First-principles data

Task: estimate the PBEsol result for CaLaPb2Pd2 (P-3m1).
Answer: ΔH_f -0.66 eV per atom

Q: What does DSH give for InLuOSe2 (P4/nmm)?
A: The calculated min. direct gap is 1.542 eV.